## orthorhombic RbPaWO6 [Imma, #74]
r2SCAN results
average electron effective mass: 1.00 m₀

## Nb2Al3 [Fdd2]
r2SCAN results
abs. cross section per particle volume (small sphere in water, 400–700 nm): 13 μm²/μm³
abs. cross section per particle volume (small sphere in water, 700–1350 nm): 5.8 μm²/μm³

## CsZnGaBr4 [P21/m]
r²SCAN+rVV10 results
formation energy: -1.20 eV per atom

## tetragonal DyBi2O4Cl [P4/mmm, #123]
r2SCAN results
average electron effective mass: 0.29 m₀